DFT results

formula  symmetry  case  theory  remark  result
TiB2  P6/mmm  AlB2-type structure, in tension along [10-10], other stresses relaxed  r²SCAN  -  true stress σ at a tensile strain of 1% 6.37 GPa; true stress σ at a tensile strain of 2.5% 15.2 GPa; true stress σ at a tensile strain of 5% 28.4 GPa; true stress σ at a tensile strain of 7.5% 39.2 GPa; true stress σ at a tensile strain of 10% 47.4 GPa; true stress σ at a tensile strain of 12.5% 52.8 GPa
tantalum trialuminide (TaAl3)  I4/mmm  D022 structure, under a constant hydrostatic pressure of 8 GPa, in tension along [001], other stresses relaxed, stress and strain counted from the hydrostatic state  r²SCAN  -  true stress σ at a tensile strain of 15% 35.0 GPa
sodium chloride (NaCl)  Fm-3m  in tension along [110], other stresses relaxed  RPBE  past the first instability in r2SCAN  true stress σ at a tensile strain of 21.2% 3.42 GPa; true stress σ at a tensile strain of 21.9% 3.43 GPa; true stress σ at a tensile strain of 22.5% 3.46 GPa; true stress σ at a tensile strain of 23.1% 3.47 GPa; true stress σ at a tensile strain of 23.8% 3.48 GPa; true stress σ at a tensile strain of 24.4% 3.49 GPa
InP  F-43m  ordered alloy with As on 1 of 8 P sites, neutral In8P7As cell of symmetry F-43m, in tension along [111], other stresses relaxed  RPBE  -  true stress σ at a tensile strain of 15% 8.97 GPa; true stress σ at a tensile strain of 16.2% 8.84 GPa; true stress σ at a tensile strain of 17.5% 8.49 GPa
Ni  Fm-3m  in tension along [111], other stresses relaxed  r²SCAN  past the first instability in PBEsol  true stress σ at a tensile strain of 15% 32.5 GPa; true stress σ at a tensile strain of 17.5% 34.4 GPa; true stress σ at a tensile strain of 20% 35.3 GPa; true stress σ at a tensile strain of 22.5% 35.9 GPa; true stress σ at a tensile strain of 25% 36.0 GPa; true stress σ at a tensile strain of 27.5% 35.2 GPa
molybdenum (Mo)  Im-3m  ordered alloy with tungsten at a site fraction x = 1/16 on the molybdenum sublattice, neutral Mo15W cell of symmetry Pm-3m, in tension along [100], other stresses relaxed  r²SCAN  -  true stress σ at a tensile strain of 1% 4.21 GPa; true stress σ at a tensile strain of 2.5% 9.96 GPa; true stress σ at a tensile strain of 5% 18.2 GPa; true stress σ at a tensile strain of 7.5% 24.7 GPa; true stress σ at a tensile strain of 10% 29.4 GPa; true stress σ at a tensile strain of 12.5% 31.5 GPa
zirconium nitride (ZrN)  Fm-3m  in tension along [110], other stresses relaxed  PBEsol  past the first instability in r2SCAN  true stress σ at a tensile strain of 37.5% 49.4 GPa; true stress σ at a tensile strain of 40% 48.9 GPa; true stress σ at a tensile strain of 42.5% 48.1 GPa
SnO2  P42/mnm  rutile-type structure, in tension along [110], other stresses relaxed  PBEsol  past the first instability in r2SCAN  true stress σ at a tensile strain of 10% 21.8 GPa; true stress σ at a tensile strain of 12.5% 23.6 GPa; true stress σ at a tensile strain of 15% 24.2 GPa; true stress σ at a tensile strain of 17.5% 23.6 GPa; true stress σ at a tensile strain of 20% 22.5 GPa
boron arsenide (BAs)  F-43m  in uniaxial strain normal to (100), lateral lattice held  r²SCAN  -  true stress σ at a tensile strain of 1.2% 3.39 GPa; true stress σ at a tensile strain of 3% 8.31 GPa; true stress σ at a tensile strain of 6% 16.0 GPa; true stress σ at a tensile strain of 9% 23.0 GPa; true stress σ at a tensile strain of 12% 29.3 GPa; true stress σ at a tensile strain of 15% 35.0 GPa
tungsten (W)  Im-3m  ordered alloy with nickel at a site fraction x = 1/16 on the tungsten sublattice, neutral W15Ni cell of symmetry Pm-3m, in tension along [100], other stresses relaxed  RPBE  -  true stress σ at a tensile strain of 15% 21.4 GPa
titanium nitride (TiN)  Fm-3m  ordered alloy with carbon at a site fraction x = 1/8 on the nitrogen sublattice, neutral Ti8N7C cell of symmetry Fm-3m, in tension along [100], other stresses relaxed  RPBE  -  true stress σ at a tensile strain of 15% 26.2 GPa; true stress σ at a tensile strain of 17.5% 25.6 GPa
GaN  P63mc  ordered alloy with Ge on 1 of 8 Ga sites, wurtzite structure, neutral Ga7GeN8 cell of symmetry P3m1, in tension along [0001], other stresses relaxed  RPBE  -  true stress σ at a tensile strain of 1% 2.45 GPa; true stress σ at a tensile strain of 2.5% 6.11 GPa; true stress σ at a tensile strain of 5% 11.7 GPa; true stress σ at a tensile strain of 7.5% 16.3 GPa; true stress σ at a tensile strain of 10% 19.5 GPa; true stress σ at a tensile strain of 12.5% 20.7 GPa
antimony telluride (Sb2Te3)  R-3m  tetradymite structure, in tension along [10-10], other stresses relaxed  optB88-vdW  -  true stress σ at a tensile strain of 1% 0.50 GPa; true stress σ at a tensile strain of 2.5% 1.21 GPa; true stress σ at a tensile strain of 5% 2.31 GPa
beryllium selenide (BeSe)  F-43m  in tension along [100], other stresses relaxed  RPBE  -  true stress σ at a tensile strain of 1% 0.98 GPa; true stress σ at a tensile strain of 2.5% 2.49 GPa; true stress σ at a tensile strain of 5% 5.05 GPa; true stress σ at a tensile strain of 7.5% 7.64 GPa; true stress σ at a tensile strain of 10% 10.2 GPa; true stress σ at a tensile strain of 12.5% 12.7 GPa
CuBe  Pm-3m  in tension along [111], other stresses relaxed  RPBE  past the first instability in r2SCAN  true stress σ at a tensile strain of 12.5% 19.9 GPa; true stress σ at a tensile strain of 15% 21.5 GPa; true stress σ at a tensile strain of 17.5% 22.5 GPa; true stress σ at a tensile strain of 20% 23.0 GPa; true stress σ at a tensile strain of 22.5% 23.3 GPa; true stress σ at a tensile strain of 25% 23.3 GPa
copper dialuminide (CuAl2)  I4/mcm  C16 structure, in tension along [110], other stresses relaxed  RPBE  past the first instability in r2SCAN  true stress σ at a tensile strain of 17.5% 10.1 GPa
boron phosphide (BP)  F-43m  in tension along [110], other stresses relaxed  PBEsol  -  true stress σ at a tensile strain of 15% 36.4 GPa; true stress σ at a tensile strain of 17.5% 39.0 GPa; true stress σ at a tensile strain of 20% 40.9 GPa
beryllium (Be)  P63/mmc  in tension along [2-1-10], other stresses relaxed  PBEsol  -  true stress σ at a tensile strain of 13.2% 21.3 GPa; true stress σ at a tensile strain of 15% 20.8 GPa
equiatomic iron-cobalt (CoFe)  Pm-3m  in tension along [111], other stresses relaxed  RPBE  past the first instability in PBEsol  true stress σ at a tensile strain of 20% 24.5 GPa; true stress σ at a tensile strain of 22.5% 25.0 GPa; true stress σ at a tensile strain of 25% 25.3 GPa; true stress σ at a tensile strain of 27.5% 25.4 GPa; true stress σ at a tensile strain of 30% 25.3 GPa; true stress σ at a tensile strain of 32.5% 25.0 GPa
nickel monoaluminide (NiAl)  Pm-3m  in tension along [221], other stresses relaxed  RPBE  -  true stress σ at a tensile strain of 1% 2.14 GPa; true stress σ at a tensile strain of 2.5% 5.16 GPa; true stress σ at a tensile strain of 5% 9.58 GPa; true stress σ at a tensile strain of 7.5% 13.1 GPa
ruthenium monosilicide (RuSi)  Pm-3m  under a constant hydrostatic tension of 2 GPa, in tension along [100], other stresses relaxed, stress and strain counted from the hydrostatic state  r²SCAN  past the first instability in r2SCAN  true stress σ at a tensile strain of 8.8% 28.0 GPa; true stress σ at a tensile strain of 10% 29.1 GPa; true stress σ at a tensile strain of 10.9% 29.2 GPa; true stress σ at a tensile strain of 12.5% 28.6 GPa; true stress σ at a tensile strain of 15% 27.4 GPa
AlP  F-43m  in tension along [100], other stresses relaxed  PBEsol  past the first instability in r2SCAN  true stress σ at a tensile strain of 32.5% 29.9 GPa; true stress σ at a tensile strain of 35% 29.7 GPa; true stress σ at a tensile strain of 37.5% 27.2 GPa
platinum (Pt)  Fm-3m  in tension along [111], other stresses relaxed  PBEsol  sensitive to the electronic smearing; past the first instability in r2SCAN  true stress σ at a tensile strain of 5% 9.44 GPa; true stress σ at a tensile strain of 7.5% 13.8 GPa; true stress σ at a tensile strain of 10% 17.7 GPa; true stress σ at a tensile strain of 12.5% 21.0 GPa; true stress σ at a tensile strain of 15% 23.5 GPa; true stress σ at a tensile strain of 17.5% 25.3 GPa
copper (Cu)  Fm-3m  ordered alloy with phosphorus at a site fraction x = 1/16 on the copper sublattice, neutral Cu15P cell of symmetry Im-3m, in tension along [110], other stresses relaxed  RPBE  -  true stress σ at a tensile strain of 10% 3.13 GPa